Simulation summary

Calculations on the band of the bend of OH bonded to Hf and Si (one mode per cell) at the reacting site after the step Hf-O-H* + GaMe3 → Hf-O-GaMe2* + CH4 (earlier: HfCl4 binds at O-H and loses Cl as HCl, then H2O replaces the grafted group's Cl with OH, releasing HCl (three times)) on (101)-oriented alpha-cristobalite SiO2 with 4.9 Q3 Si-OH surface sites per nm² (cell area 1.6 nm²) with r2SCAN+rVV10 (remark: the product may have lower forms) yield a relative weight of the specified vibration in the band of 70 %.
Calculations on the gas-phase oxygen atom transfer reaction IrCl(CO)3 + N2O → IrOCl(CO)3 + N2 with ωB97X-D3(BJ) (remark: a species has a lower, rearranged form) yield a length of the newly formed Ir–O bond in the first product of 1.78 angstrom, a Mayer bond order of the new Ir-O bond in the first product of 1.53 and a q_Hirshfeld(Ir) in product 1 of 0.27 e.
With r2SCAN+rVV10, we obtain for the band of the antisymmetric N-H stretch of weakly hydrogen-bonded NH2 bonded to Si (5 modes per cell) at the reacting site before the step N-MoF5* + N2H4 → N-MoF4(NHNH2)* + HF (earlier: MoF6 binds at N-H and loses F as HF; one surface proton had also moved) on β-Si3N4(0001) with surface densities of 6.0 nm⁻² for NH2 and 6.0 nm⁻² for NH (cell area 1.5 nm²) (remark: such values missed their lab check in r2SCAN+rVV10; rough for a hydrogen-bonded group) a Morse-corrected vibrational frequency of 3450 1/cm.
With binary-encounter-Bethe (BEB) theory on G0W0 levels//ωB97X-D3(BJ), we obtain for gaseous TeF5 (name: tellurium pentafluoride) (remark: not checked against measurements) an electron ionization (EI) cross-section peak energy of 113 eV.
With DFT-r2SCAN, we obtain for an In atom (bonded to 6 O; 3.49 Å from the defect) at an O vacancy holding two H (charge 0; as two H on metals; the missing O was bonded to 3 In; nearest metals In at 2.2 Å, In at 2.3 Å, In at 2.4 Å, In at 3.2 Å and In at 3.2 Å) in glassy In2O3 (remark: not checked against measurements; a learned potential made the glass; with the core hole its sign may differ) an In 1s XPS binding energy shift (initial-state approximation) referenced to the mean of all In sites in the defect-free film of -0.26 eV and an initial-state chemical shift of the In 1s XPS binding energy from the same atom's defect-free value of -0.35 eV.
With DFT-r2SCAN, we obtain for a free-standing 2.04 nm diameter [100] nanowire of tungsten silicide WSi2 [#139] (78 atoms per unit cell, composition W26Si52, T = 300 K, transport along the wire axis, projected onto atomic spheres) (remark: magnetic here, unlike the bulk, perhaps spuriously; functionals differ widely on its moments; its moments gain little, and may vanish with more k-points) a G_undercoordinated/G_total (ballistic) of 63.0 %.
Calculations on randomly placed S atoms on Mo sites in Mo [#229] (concentration of 12.0 per 100 host sites, no thermal vibrations, isotropic average) with PBEsol + Kubo-Greenwood yield an electrical resistivity in the T → 0 limit of 82.8 μΩ·cm and a residual resistivity per unit defect concentration of 6.9 μΩ cm per % of sites.
Calculations on Cu_Hf in 1T-HfS2 with r2SCAN+rVV10 yield a minimum Cu–S interatomic distance in charge state -3 of 2.27 angstrom and a magnitude of the Cu displacement from its lattice site for defect charge -3 of 0.80 angstrom.
Calculations on the reaction Hf(NH3)I* → Hf(NH2)I* + H* on Hf/N-terminated HfN(100) with optB88-vdW//rev-vdW-DF2 (remark: the same calculation in rev-vdW-DF2 missed its lab check; the barrier may be too low, as DFT didn't follow the whole path) yield an intrinsic activation energy of the surface step, from the adsorbed reactant of 0.40 eV.
With PBEsol (partly with r2SCAN force constants) + T-matrix and Boltzmann transport, we obtain for Be_In in zinc indium gallium oxide ZnInGaO4 [#160] (ordered structure, charge state -1, off-center Be, free-carrier scattering neglected, defect concentration 1 × 10²⁰ cm⁻³) (remark: the same calculation in r2SCAN missed its lab check on dopants that give free carriers; the defect's scattering is probably a little low; the real, disordered material conducts heat much less well) a mean phonon-defect scattering rate τ⁻¹ at 1 THz from the force-constant perturbation V_K alone of 0.44 ns⁻¹, a mean phonon-defect scattering rate τ⁻¹ at 1.5 THz from the force-constant perturbation V_K alone of 2.6 ns⁻¹ and a mean phonon-defect scattering rate τ⁻¹ at 2 THz from the force-constant perturbation V_K alone of 24 ns⁻¹.
With HSE06 on r2SCAN geometries, we obtain for an In atom (bonded to 6 O; to 5 O without the defect; 2.85 Å from the defect) at an O vacancy (charge +2; the missing O was bonded to 1 In and 2 Ga; nearest metals In at 2.2 Å, Ga at 2.4 Å, Ga at 2.8 Å, In at 2.9 Å and In at 3.4 Å) in amorphous In-Ga-O with In:Ga = 1:1 (remark: such values missed their lab check, which had only other elements; a learned potential made the glass; includes a lasting rearrangement of the glass) a ¹¹⁵In nuclear quadrupole coupling constant (C_Q) of 305 MHz.
Calculations on diffusive transport of silicon along the Σ3[1-10](112) symmetric tilt GB in tungsten (bcc) with DFT-PBEsol (remark: the same calculation in r2SCAN missed its lab check) yield a ΔE_seg (reference: most stable solute site in bulk W, negative = segregation favored) of -0.33 eV.
Calculations on the surface dissociation step SiCl3F* + * → SiCl2F* + Cl* on Co/Si-terminated CoSi2(110) with harmonic transition-state theory on RPBE//rev-vdW-DF2 yield a lg(k_rev/s⁻¹) at 300 °C, site-normalised, unit coverages of 1.6 and a log10 of the reactive sticking probability at 300 °C of -13.0.
With HISS + one-dimensional multiphonon theory with HSE06 coupling, we obtain for Ca on Al's site next to interstitial H in wurtzite AlN [P63mc] (net spin 0 μB at charge 0 and 1 μB at charge -1, in a metastable form at charge -1) (remark: one charge is never the lowest (negative U); one vibration describes it poorly; the carrier changes its orbital on the way; from an extrapolated curve; such values missed their lab check badly, and real capture can be far faster) a σ_n (direct multiphonon, 300 K, q = 0) of 8.7e-20 cm².
Calculations on a free-standing 1.24 nm thick (10-10) film of tantalum nitride Ta2N [#164] (14-layer slab, Ta-terminated on both sides, outermost Ta–Ta interlayer spacing 0.89 Å before relaxation) with DFT-r2SCAN (remark: magnetic here, unlike the bulk, perhaps spuriously; functionals differ widely on its moments) yield a N(E_F) of 0.530 states/(eV atom).
With DD-PBE0 on HSE06 geometries, we obtain for the C_Al–La_Al pair in alpha-Al2O3 (charge +2, spin 1/2, about C1 symmetry, nucleus: C with 3 O at 1.28 to 1.30 Å, part of the defect, 2.64 Å from the atom with the most spin) an isotropic HFCC for ¹³C of 0.08 MHz, an anisotropic ¹³C HFC A_aniso (A∥ = A_iso + 2A_aniso) of 0.69 MHz and a Voronoi spin population of the atom of -0.001 electrons.
With r2SCAN+rVV10//rev-vdW-DF2, we obtain for Ni(iPr-dad)2 adsorbed on Ni/Si-terminated NiSi(010) (axes b < a < c) (iPr-dad: 1,4-diisopropyl-1,4-diazabutadiene) (remark: the same calculation in rev-vdW-DF2 missed its lab check on binding energies) a ΔG_ads (harmonic approximation, 200 °C, 10 Pa) of -2.21 eV, a ΔG_ads (harmonic approximation, 300 °C, 10 Pa) of -1.87 eV and a ΔG_ads (harmonic approximation, 400 °C, 10 Pa) of -1.52 eV.
With DD-PBE0 on HSE06 geometries, we obtain for the B_Si–P_Si pair in zircon-type HfSiO4 (charge +1, spin 1/2, about Cs symmetry, nucleus: Hf with 8 O at 2.07 to 2.34 Å, 3.91 Å from the atom with the most spin) (remark: the isotropic part lacks core polarization) an isotropic hyperfine coupling constant of ¹⁷⁷Hf of -2.71 MHz and a ¹⁷⁷Hf dipolar HFC A_dip (A∥ = A_iso + 2A_dip) of 0.23 MHz.
Calculations on the Ca_Hf–S_O pair in monoclinic HfO2 (most stable configuration of each charge state) with DD-r2SCAN (remark: its two charges lie on unlike sites or axes; not checked against measurements) yield a trap level E_t − E_v (2+/0) of 2.31 eV, a pressure coefficient of the (+2/0) charge transition level with respect to the valence band edge of 9 meV/GPa and a pressure coefficient of the (+2/0) transition level relative to the conduction band, as depth below the CBM of -1 meV/GPa.
Calculations on an O atom (bonded to 4 Hf at 2.11 to 2.32 Å; 2.5 Å from the defect's centre; 3.5 Å into the amorphous HfO2 from the electrode's outer plane) at H on O's site (1.3 Å outside the electrode's outer plane) in a stack of amorphous HfO2 film with W(110) top and bottom electrodes and 6.2 × 10¹⁴ cm⁻² of extra oxygen with r2SCAN ΔSCF (remark: atoms' shifts narrowly missed their lab check; one small model of the interface; the stack has a lower, rebuilt form) yield a XPS binding-energy shift of O 1s from the same atom's defect-free value of 0.09 eV.
With rev-vdW-DF2, we obtain for an ordered monolayer of the carboxylic acid C12H22O2 (R-COOH → RCOO* + ½ H2, R = undec-10-enyl) on adsorbate-free TiN(100) (packing density 3.2 molecules/nm², 2 per supercell) (remark: not checked against measurements) a ΔE_rxn per molecule (vs uncoated surface + gas, negative if favourable) of -2.97 eV, an areal reaction energy ΔE/A (uncoated surface and gas as reference, ΔE < 0 favorable) of -9.5 eV/nm² and a work function of the unfunctionalized surface of 3.18 eV.
Calculations on W on Ga's site in β-Ga2O3 [C2/m] (charge +1, spin 1, on the Ga site with 6 O at a mean 2.00 Å, about C1 symmetry, nucleus: Ga with 6 O at 1.91 to 2.14 Å, 3.16 Å from the atom with the most spin) with r2SCAN on HSE06 geometries yield a ⁶⁹Ga quadrupole coupling constant of 12.0 MHz and a Voronoi spin population of the atom of 0.011 electrons.
With HSE06 on r2SCAN geometries, we obtain for an O atom (bonded to 2 In and 2 Zn; 3.37 Å from the defect) at an O vacancy (charge 0; the missing O was bonded to 3 In; nearest metals In at 1.9 Å, In at 1.9 Å, In at 2.3 Å, Zn at 3.5 Å and Zn at 3.5 Å) in amorphous oxide with a metal composition of In:Ga:Zn = 3:1:2 (remark: such values missed their lab check; a learned potential made the glass) a ¹⁷O quadrupole coupling C_Q (eQV_zz/h) of -2.20 MHz.
With r2SCAN+rVV10, we obtain for HBr/Si(111)-(2×2) (adatoms plus rest atoms) at 7.8 HBr nm⁻², from the clean surface (1.53 nm² surface cell) (remark: a rebuilt layer, which a real surface needn't reach) a mean net atomic charge (Bader) of added H with 1 Si neighbors of -0.65 e and a mean H-Si bond distance for added H coordinated to 1 Si of 1.484 angstrom.
With LAK on r2SCAN geometries, we obtain for a Ga atom (bonded to 4 O at 1.83 to 1.88 Å) (the lower in coupling of 2 such) in amorphous In-Ga-O with In:Ga = 1:5 (quenched, defect-free, sample ID 5) (remark: such values missed their lab check; a learned potential made the glass) a ⁷¹Ga quadrupolar coupling constant C_Q of -16.2 MHz.
With DFT-r2SCAN, we obtain for the In vacancy at the In core of the Lomer edge dislocation in indium phosphide InP [#216] (Burgers vector 1/2⟨110⟩, line along ⟨110⟩, glide plane (001), core structure: 5/7 ring, one defect per 16.7 Å of line) (remark: this method missed its lab check in Si; may be much too strong, as the cell's other dislocations add to the shear; includes the potential of a charged line, which depends on the cell; the crystal between the cell's cores is strongly sheared; a neighbour fills the vacancy at the core or in the bulk) a binding energy to the dislocation in charge state +1 (positive = attractive) of 2.34 eV.
With transition-state theory on HSE06-D3(BJ)//r2SCAN+rVV10 with a ωB97M-V cluster correction, we obtain for the etch step (*Ge)2(*GeF)GeF + H2O(g) + H2O(g) → (*Ge)2(*GeF)Ge(OH) + HF(g) + H2O(g) (H2O replacing F, with a second H2O as the proton's relay) on (2×1) Ge(100) with one fluorine atom chemisorbed on each atom of the surface dimers (1.28 nm² surface cell) (remark: r2SCAN+rVV10 missed its lab check on barriers; the products lie above the transition state) a common logarithm of the rate coefficient in s⁻¹ for crossing the barrier from the adsorbed state at 25 °C of 5.3, a common logarithm of the rate coefficient in s⁻¹ for crossing the barrier from the adsorbed state at 250 °C of 8.1 and a common logarithm of the rate coefficient in s⁻¹ for crossing the barrier from the adsorbed state at 600 °C of 9.5.
With DFT-r2SCAN, we obtain for an O vacancy with added H and OH near the interface of nitrided SiO2 on the polar faces of 4H-SiC (0.9 Å into the amorphous SiO2 from interface 1, the Si face, (0001), of 4H-SiC against nitrided SiO2) (remark: one site in one model; shallow levels aren't counted; a lower structure may be missing) a stable charge state at the VBM of 4H-SiC of 2 e and a q(E_F = E_C), 4H-SiC of 0.00 e.
Calculations on an O atom (bonded to 2 Ga and 2 Zn at 1.88 to 2.13 Å) in amorphous Ga-Zn oxide (Ga:Zn = 5:1) (defect-free, quenched sample 4) with r2SCAN with semicore states (remark: such values missed their lab check; a learned potential made the glass; the sign means little, as η is near 1) yield a ¹⁷O quadrupole coupling C_Q (eQV_zz/h) of 2.03 MHz.
With DFT-r2SCAN, we obtain for an O atom (neighbours In at 2.03 Å (which has 4 O), Zn at 2.07 Å (5 O), In at 2.08 Å (5 O); 2.81 Å from the defect) at an O vacancy (charge 0; the missing O was bonded to 4 In; nearest metals In at 2.0 Å, In at 2.1 Å, In at 2.5 Å, In at 2.7 Å and Ga at 3.4 Å) in amorphous oxide with a metal composition of In:Ga:Zn = 4:1:1 (remark: such values missed their lab check; a learned potential made the glass) a ¹⁷O quadrupole coupling C_Q (eQV_zz/h) of 5.97 MHz and an electric field gradient asymmetry parameter of 0.49.
With B2GP-PLYP-D3(BJ)//ωB97X-D3(BJ), we obtain for the gas-phase dissociative electron attachment e⁻ + Sc(NHMe)3 → Sc(NHMe)2 + NHMe⁻ (remark: not checked against measurements) a thermochemical threshold E_th(0 K) of 3.66 eV.
Calculations on the C_Si–N_C pair in 3C-SiC (3C polytype, charge 0, spin 1/2, about C3v symmetry, nucleus: Si with 4 C at 1.87 to 1.91 Å, 2.66 Å from the atom with the most spin, mean of 3 alike) with DD-PBE0 on HSE06 geometries yield a Voronoi spin population of the atom of 0.030 electrons.